DFT results

| formula | symmetry | case | theory | remark | axial hyperfine parameter b of ⁹¹Zr (defined by A∥ = a + 2b) [MHz] |
|---|---|---|---|---|---|
| monoclinic ZrO2 | P21/c | Si on Zr's site next to a vacancy of O, charge +1, spin 1/2, on the O site with 3 Zr at a mean 2.09 Å, about C1 symmetry, nucleus: Zr with 6 O at 2.04 to 2.35 Å, 3.82 Å from the atom with the most spin | PBEsol on HSE06 geometries | hardly checked against measurements for such a metal; this charge is never the stable one; the orbital term is left out, and may be large; the isotropic part lacks core polarization | -12.6 |